Formula  Symmetry  Functional  Calculated density [g cm⁻³]  Energy relative to the most stable decomposition products [meV atom⁻¹]  Atomization energy per atom [eV/atom]  DOS at the Fermi level [per eV per atom]
Bi2In2Te5  P-3m1  r2SCAN+rVV10  7.28  31  2.86  0.29